Calculated properties

At the HSE06 level, CaO (Pm-3m, cubic) (remark: doubtful: it includes the strain energy of another functional's geometry) shows a heat of formation of -2.53 eV per atom. When CaO (Fm-3m) is measured, the formation enthalpy is -635.09 kJ/mol. At the LAK level, ordered Rb0.5Cs0.5TlBr0.5Cl1.5 (Pm, monoclinic) (remark: doubtful: it includes the strain energy of another functional's geometry) shows a heat of formation of -1.79 eV per atom. According to WC, NaRbKAs (F-43m, cubic) has a heat of formation of -0.18 eV per atom. At the MACE-MPA-0 (machine-learned potential) level, CuInGa4O8 (F-43m, cubic) shows a heat of formation of -1.74 eV per atom. At the HSE06 level, LaSc3O6 (R3, rhombohedral) (remark: doubtful: it includes the strain energy of another functional's geometry) shows a heat of formation of -3.66 eV per atom. According to HSE06, ordered GaP0.6As0.2Sb0.2 (R3m, rhombohedral) has a heat of formation of -0.40 eV per atom. According to r2SCAN+rVV10, In6Al2O (Fm-3m, cubic) has a heat of formation of -0.03 eV per atom. According to rSCAN, LiGeNO (R3m, rhombohedral) (remark: doubtful: it includes the strain energy of another functional's geometry) has a heat of formation of -1.24 eV per atom. According to PET-OMat-S (machine-learned potential), MgCdSi2Sb2P2 (C2) has a heat of formation of -0.10 eV per atom. According to HSE06, Pd3Ni3Ge2Si (P-62m) (remark: doubtful: it includes the strain energy of another functional's geometry) has a heat of formation of -0.63 eV per atom. At the r2SCAN+SOC level, Hf3TiCN3 (P4mm) (remark: doubtful: it includes the strain energy of another functional's geometry) shows a heat of formation of -1.72 eV per atom. At the r2SCAN+D3(BJ)-ATM level, CsBa2TaO5 (Immm, orthorhombic) (remark: doubtful: it includes the strain energy of another functional's geometry) shows a heat of formation of -2.96 eV per atom. According to PBEsol, GaSiP (R3m, rhombohedral) has a heat of formation of -0.25 eV per atom. At the PBEsol level, CuCd2GaO4 (I-42m, tetragonal) shows a heat of formation of -1.11 eV per atom. According to LDA, ScV3O4Cl4 (Fmm2, orthorhombic) (remark: doubtful: it includes the strain energy of another functional's geometry) has a heat of formation of -2.34 eV per atom. According to r2SCAN+SOC, Sc2TaPt3 (Immm, orthorhombic) has a heat of formation of -1.06 eV per atom.